DFT results

| formula | method | remark | bond dissociation enthalpy at 298 K [kJ/mol] |
|---|---|---|---|
| gas-phase reaction ReCp(CO)2(PEt3) → ReCp(CO)(PEt3) + CO | r2SCAN-D4//PBE0-D3(BJ) | not checked against measurements | 322.7 |
| gas-phase reaction GaH(NMe2)2 → Ga(NMe2)2 + H | CCSD(T)//PBE0-D3(BJ) | not checked against measurements | 349.4 |
| gas-phase reaction GeHEt3 → GeEt3 + H | r2SCAN-D4//PBE0-D3(BJ) | - | 344.6 |
| the gas-phase reaction SiCl2(NH3) → SiCl2 + NH3 | CCSD(T)//PBE0-D3(BJ) | not checked against measurements | 83.1 |